DFT results

With r²SCAN, we obtain for the copper magnesium chromium selenide CuMgCr₄Se₈ (space group F4̄3m) a vibrational free energy F_vib at T = 50 K of 32 meV per atom, a vibrational free energy F_vib at T = 100 K of 29 meV per atom, a vibrational free energy F_vib at T = 200 K of 11 meV per atom, a vibrational free energy F_vib at T = 298 K of -18 meV per atom, a vibrational free energy F_vib at T = 600 K of -149 meV per atom and a vibrational free energy F_vib at T = 1000 K of -381 meV per atom. Calculations on n-type conduction in zinc tungsten oxide ZnWO₄ (space group C2/c) with r2SCAN + spin-orbit coupling yield a highest power factor normalised by the relaxation time at 300 K of 11 ×10¹⁰ W/(m K² s), a highest power factor normalised by the relaxation time at 600 K of 24 ×10¹⁰ W/(m K² s) and a highest power factor normalised by the relaxation time at 900 K of 30 ×10¹⁰ W/(m K² s).